{"formula": "Ir(111)-(2×2) with 0.25 ML of O in fcc sites", "case": "surface Ir atom (bonded to 9 Ir, and to Cl of the adsorbate; 1.2 Å below the adsorbate-free surface's top heavy atom; one of 2 alike) beside intact adsorbed TiCl4, at a coverage of 0.98/nm²", "xc": "r²SCAN+rVV10", "minimum bond distance r_min(Ir–Ir) [Å]": 2.69, "largest bond length d(Ir–Ir) [Å]": 2.75, "surface–adsorbate Ir–Cl bond length [Å]": 2.40}